## (ClF2)(BF4) (space group P21/c)
r2SCAN+rVV10 results
2p orbital population per B atom (occupied states): 0.8
centre of gravity of the occupied B 2p states with respect to the top of the valence band: -4.42 eV
3p orbital population per Cl atom (occupied states): 3.4
centre of gravity of the occupied Cl 3p states with respect to the top of the valence band: -4.51 eV
2p orbital population per F atom (occupied states): 5.4
centre of gravity of the occupied F 2p states with respect to the top of the valence band: -2.85 eV

## Cu1 Ga1 La3 Se7 (space group P63)
r2SCAN+rVV10 results
5d orbital population per La atom (occupied states): 1.8
4f orbital population per La atom (occupied states): 0.2
lanthanum 4f band centre (filled states only, Fermi level at zero): -1.24 eV
3d orbital population per Cu atom (occupied states): 9.7
copper 3d band centre (filled states only, Fermi level at zero): -1.87 eV
4s orbital population per Ga atom (occupied states): 1.0

## Bi1 Cs1 Nb2 O7 (space group Pmc21)
r²SCAN results
4d orbital population per Nb atom (occupied states): 2.6
centre of gravity of the occupied Nb 4d states with respect to the top of the valence band: -3.37 eV
2p orbital population per O atom (occupied states): 4.9
centre of gravity of the occupied O 2p states with respect to the top of the valence band: -2.13 eV

## C10H13N3O7 (space group P21)
r2SCAN+rVV10 results
2p orbital population per N atom (occupied states): 2.6
centre of gravity of the occupied N 2p states with respect to the top of the valence band: -7.41 eV

## Ca2 Pt1 Si3 (space group Fmmm)
r²SCAN results
5d orbital population per Pt atom (occupied states): 9.2
platinum 5d band centre (filled states only, Fermi level at zero): -3.58 eV
3p orbital population per Si atom (occupied states): 3.3
silicon 3p band centre (filled states only, Fermi level at zero): -3.06 eV

## F10 Sr1 Te2 (space group C2/c)
r2SCAN+rVV10 results
5s orbital population per Te atom (occupied states): 1.6
centre of gravity of the occupied Te 5s states with respect to the top of the valence band: -7.34 eV
5p orbital population per Te atom (occupied states): 1.5
centre of gravity of the occupied Te 5p states with respect to the top of the valence band: -4.58 eV
2p orbital population per F atom (occupied states): 5.6
centre of gravity of the occupied F 2p states with respect to the top of the valence band: -3.07 eV

## F8 Sn1 Zn3 (space group Cm)
r²SCAN results
2p orbital population per F atom (occupied states): 5.7
centre of gravity of the occupied F 2p states with respect to the top of the valence band: -3.57 eV

## Ce2 Mn1 S6 Tl3 (space group C2/m)
r2SCAN+rVV10 results
3d orbital population per Mn atom (occupied states): 5.3
manganese 3d band centre (filled states only, Fermi level at zero): -3.07 eV
3p orbital population per S atom (occupied states): 4.6
sulfur 3p band centre (filled states only, Fermi level at zero): -2.67 eV